First-principles data

With r2SCAN+U, we obtain for TiTa2O6 (C2/m) an average Bader volume of Ti of 8.9 Å3, an average Bader volume of Ta of 9.4 Å3 and an average Bader volume of O of 12.9 Å3.
With r2SCAN+rVV10 shifted to the HSE06 gap, we obtain for Ag2BaGeSeS3 (No. 8) a refractive index at 589 nm in a direction 4° from the a axis of 2.50, a refractive index n_b at 589 nm of 2.73 and a 589 nm index of refraction with vibration direction nearly normal to (001) of 2.76.
With DFT (r2SCAN), we obtain for ZnPd5As (No. 123) an average volume per atom of 15 Å^3/atom.
With DFT (r2SCAN), we obtain for SnAuSr (No. 187) a calculated SOC-corrected band gap of 0.00 eV.
Calculations on AgBaBr3 (No. 12) with r2SCAN+rVV10 shifted to the HSE06 gap yield a n at 589 nm along the indicatrix axis 36° from the crystallographic c axis of 1.91, a refractive index n_b at 589 nm of 1.92 and a refractive index at 589 nm in a direction 35° from the a axis of 1.96.
With DFT (r2SCAN), we obtain for Ni9Si4B2 (No. 121) a ⟨q_Bader⟩(Ni) of -0.19 e, a ⟨q_Bader⟩(Si) of 0.53 e and a ⟨q_Bader⟩(B) of -0.22 e.
Calculations on ThLi2K2O4 (No. 12) with DFT (r2SCAN) yield a calculated minimum direct band gap of 4.39 eV and a calculated SOC-corrected band gap of 4.00 eV.
With r2SCAN+rVV10, we obtain for C16H15N2O3P (No. 2) a carbon 2p occupation number per atom of 2.9, a centre of gravity of the occupied C 2p states with respect to the top of the valence band of -4.48 eV, a hydrogen 1s occupation number per atom of 0.7, a centre of gravity of the occupied H 1s states with respect to the top of the valence band of -5.70 eV, a phosphorus 3p occupation number per atom of 1.3 and a centre of gravity of the occupied P 3p states with respect to the top of the valence band of -5.00 eV.